First-principles data

We ran SevenNet-l3i5+D3(BJ) (machine-learned potential) on orthorhombic Ag5PO4F2 (Amm2) and found that its lowest optical phonon at the zone centre (negative if imaginary) is 26.15 cm⁻¹.

We ran PBEsol on V2Cu (Fmmm) and found that its lowest optical phonon at the zone centre (negative if imaginary) is 122.1 cm⁻¹.

We ran PET-OMat-S (machine-learned potential) on tetragonal Lu4FeZn3 (P4/mmm) and found that its lowest optical phonon at the zone centre (negative if imaginary) is 40.04 cm⁻¹.

When triclinic C6H5IN2 (P-1) is calculated with rVV10, the lowest optical phonon at the zone centre (negative if imaginary) is 29.97 cm⁻¹.

We ran PBEsol on BaCdPt (P4/nmm) and found that its lowest optical phonon at the zone centre (negative if imaginary) is 57.61 cm⁻¹.

We ran PET-OMat-S (machine-learned potential) on monoclinic NiTaNb2W4 (C2/m) and found that its lowest optical phonon at the zone centre (negative if imaginary) is 77.36 cm⁻¹.

We ran MACE-MPA-0 (machine-learned potential) on tetragonal Cu6TaVTe8 (P-4m2) and found that its lowest optical phonon at the zone centre (negative if imaginary) is 42.06 cm⁻¹.

When Y4NO3 (Pm-3m) is calculated with PBEsol, the lowest optical phonon at the zone centre (negative if imaginary) is 166.3 cm⁻¹.

We ran rigid-ion Morse (force field) on Ba2Sc2O5 (C2/m) and found that its lowest optical phonon at the zone centre (negative if imaginary) is 71.73 cm⁻¹.

We ran MACE-MPA-0 (machine-learned potential) on trigonal SrMnF6 (P312) and found that its lowest optical phonon at the zone centre (negative if imaginary) is 46.31 cm⁻¹.

We ran r2SCAN+D3(BJ) on monoclinic C2H6Br2SSe (P21/c) (under 0.5 GPa) and found that its lowest optical phonon at the zone centre (negative if imaginary) is 16.54 cm⁻¹.

When C5F3BrOS (P21/c) is calculated with rVV10 (remark: doubtful: it relaxed to a cell whose proportions differ from the given one's by over 8%), the lowest optical phonon at the zone centre (negative if imaginary) is 17.22 cm⁻¹.

We ran PET-OMat-S (machine-learned potential) on cubic ordered Sn0.375Ge0.625 (P-43m) and found that its lowest optical phonon at the zone centre (negative if imaginary) is 45.06 cm⁻¹.

We ran SevenNet-0 (machine-learned potential) on Fe2O3 (Ia-3) and found that its lowest optical phonon at the zone centre (negative if imaginary) is 126.7 cm⁻¹.

When orthorhombic Cs2MgClI3 (Immm) is calculated with PET-OMat-S (machine-learned potential), the lowest optical phonon at the zone centre (negative if imaginary) is 25.76 cm⁻¹.

When rhombohedral Ta3Tl2S6 (R32) is calculated with PET-MAD-S 1.6 (machine-learned potential), the lowest optical phonon at the zone centre (negative if imaginary) is 28.83 cm⁻¹.

We ran SevenNet-l3i5 (machine-learned potential) on monoclinic Ag3HfBr7 (Cm) and found that its lowest optical phonon at the zone centre (negative if imaginary) is -27.76 cm⁻¹.

We ran MACE-MPA-0 (machine-learned potential) on tetragonal thallium monotelluride (I4/mcm) and found that its lowest optical phonon at the zone centre (negative if imaginary) is 13.41 cm⁻¹.

We ran r²SCAN on tetragonal AgIn3Sb2Te2 (P-4m2) and found that its lowest optical phonon at the zone centre (negative if imaginary) is 28.46 cm⁻¹.

We ran rVV10 on triclinic C5H4N2O3Te2 (P-1) (remark: doubtful: the cell isn't fully relaxed) and found that its lowest optical phonon at the zone centre (negative if imaginary) is 37.78 cm⁻¹.

We ran PET-OMAD-S (machine-learned potential) on monoclinic Zn4Pb3SiAs8 (C2) and found that its lowest optical phonon at the zone centre (negative if imaginary) is 30.54 cm⁻¹.

We ran PET-OMat-S (machine-learned potential) on cubic ScMn2 (Fd-3m) and found that its lowest optical phonon at the zone centre (negative if imaginary) is 135.1 cm⁻¹.

We ran EAM (force field) on tetragonal TiAg2Al (P4/mmm) (same cell size and shape as TiCu2Al) (remark: doubtful: it relaxed to a cell whose proportions differ from the given one's by over 8%) and found that its lowest optical phonon at the zone centre (negative if imaginary) is 118.5 cm⁻¹.

When Rh8Ge (I4/mmm) is calculated with PET-OMat-S (machine-learned potential), the lowest optical phonon at the zone centre (negative if imaginary) is 108.9 cm⁻¹.